cubic In1 Ir2 Sc1(100) surface [Fm$\bar{3}$m, cubic] / r2SCAN / surface energy per unit area 2.16 J/m^2
rhombohedral C2 N1 O1 Ti4(01$\bar{1}$5) surface [R$\bar{3}$m, rhombohedral] / r2SCAN / surface energy per unit area 1.80 J/m^2